First-principles data

1. VNbB4 (Immm): DFT (r2SCAN) worst-axis resistivity scaling figure of merit ρ0 × λ 13.9 ×10⁻¹⁶ Ω m²
2. La6SbAs2P3 (C2/m): r2SCAN+rVV10 worst-axis resistivity scaling figure of merit ρ0 × λ 505 ×10⁻¹⁶ Ω m²
3. VW7 (R-3m): DFT (r2SCAN) worst-axis resistivity scaling figure of merit ρ0 × λ 11.0 ×10⁻¹⁶ Ω m²
4. IrNb8 (Fmmm): DFT (r2SCAN) worst-axis resistivity scaling figure of merit ρ0 × λ 9.17 ×10⁻¹⁶ Ω m²
5. lanthanum dicarbide (C2/c): DFT (r2SCAN) worst-axis resistivity scaling figure of merit ρ0 × λ 28.0 ×10⁻¹⁶ Ω m²
6. Zn5Au5Sr2 (Pmmm): DFT (r2SCAN) worst-axis resistivity scaling figure of merit ρ0 × λ 18.2 ×10⁻¹⁶ Ω m²
7. GaZn2Mg (Cmcm): DFT (r2SCAN) worst-axis resistivity scaling figure of merit ρ0 × λ 22.5 ×10⁻¹⁶ Ω m²
8. Zr2Hf (Cmcm): DFT (r2SCAN) worst-axis resistivity scaling figure of merit ρ0 × λ 19.0 ×10⁻¹⁶ Ω m²
9. RuLa2C4 (Ibam): DFT (r2SCAN) worst-axis resistivity scaling figure of merit ρ0 × λ 134 ×10⁻¹⁶ Ω m²
10. BiAgPd14 (P4/mmm): DFT (r2SCAN) worst-axis resistivity scaling figure of merit ρ0 × λ 12.9 ×10⁻¹⁶ Ω m²
11. Pb3PtBa (I4mm): DFT (r2SCAN) worst-axis resistivity scaling figure of merit ρ0 × λ 29.6 ×10⁻¹⁶ Ω m²
12. BaYMg2Au4 (R-3m): DFT (r2SCAN) worst-axis resistivity scaling figure of merit ρ0 × λ 32.1 ×10⁻¹⁶ Ω m²
13. InPtBiO6 (P42nm): DFT (r2SCAN) worst-axis resistivity scaling figure of merit ρ0 × λ 688 ×10⁻¹⁶ Ω m²
14. Ni14CoV (Amm2): DFT (r2SCAN) worst-axis resistivity scaling figure of merit ρ0 × λ 14.6 ×10⁻¹⁶ Ω m², degree of spin polarization of the current 15 %
15. Na2CrHf2Te6 (C2/m): r2SCAN+rVV10 worst-axis resistivity scaling figure of merit ρ0 × λ 687 ×10⁻¹⁶ Ω m², degree of spin polarization of the current 15 %
16. Sc8CSe3S3 (R-3m): DFT (r2SCAN) worst-axis resistivity scaling figure of merit ρ0 × λ 42.9 ×10⁻¹⁶ Ω m²
17. AgPdCa4 (P4/mcc): DFT (r2SCAN) worst-axis resistivity scaling figure of merit ρ0 × λ 21.9 ×10⁻¹⁶ Ω m²
18. Pr2InGe2 (P4/mbm): DFT (r2SCAN) worst-axis resistivity scaling figure of merit ρ0 × λ 31.3 ×10⁻¹⁶ Ω m²
19. MgIn4Sn (P-6m2): DFT (r2SCAN) worst-axis resistivity scaling figure of merit ρ0 × λ 8.91 ×10⁻¹⁶ Ω m²
20. InBa5Ge2 (I4/mcm): DFT (r2SCAN) worst-axis resistivity scaling figure of merit ρ0 × λ 128 ×10⁻¹⁶ Ω m², degree of spin polarization of the current -8 %
21. Hf4CoCu (P4/mmm): DFT (r2SCAN) worst-axis resistivity scaling figure of merit ρ0 × λ 26.9 ×10⁻¹⁶ Ω m², degree of spin polarization of the current 6 %
22. Au3Sc2La (P4/mmm): DFT (r2SCAN) worst-axis resistivity scaling figure of merit ρ0 × λ 30.5 ×10⁻¹⁶ Ω m², degree of spin polarization of the current -2 %
23. Ag13In5 (Pm): DFT (r2SCAN) worst-axis resistivity scaling figure of merit ρ0 × λ 16.2 ×10⁻¹⁶ Ω m²
24. Al5Pd4Ni (P4/mmm): DFT (r2SCAN) worst-axis resistivity scaling figure of merit ρ0 × λ 9.97 ×10⁻¹⁶ Ω m²
25. RhPt2Te6 (C2/m): r2SCAN+rVV10 worst-axis resistivity scaling figure of merit ρ0 × λ 47.3 ×10⁻¹⁶ Ω m²
26. Pd14ScTe (P4/mmm): DFT (r2SCAN) worst-axis resistivity scaling figure of merit ρ0 × λ 16.7 ×10⁻¹⁶ Ω m²
27. Ir2MnMo (P4/mmm): DFT (r2SCAN) worst-axis resistivity scaling figure of merit ρ0 × λ 8.80 ×10⁻¹⁶ Ω m², degree of spin polarization of the current -20 %
28. Co2Fe2LaB (Cmm2): DFT (r2SCAN) worst-axis resistivity scaling figure of merit ρ0 × λ 77.7 ×10⁻¹⁶ Ω m²
29. Ga2Co2Ca (P4/nmm): DFT (r2SCAN) worst-axis resistivity scaling figure of merit ρ0 × λ 87.0 ×10⁻¹⁶ Ω m²
30. CoZr2Ge2 (C2/m): DFT (r2SCAN) worst-axis resistivity scaling figure of merit ρ0 × λ 56.2 ×10⁻¹⁶ Ω m²
31. CuNa3As3 (C2/m): DFT (r2SCAN) worst-axis resistivity scaling figure of merit ρ0 × λ 63.1 ×10⁻¹⁶ Ω m²
32. SnAgSr (Imm2): DFT (r2SCAN) worst-axis resistivity scaling figure of merit ρ0 × λ 60.0 ×10⁻¹⁶ Ω m²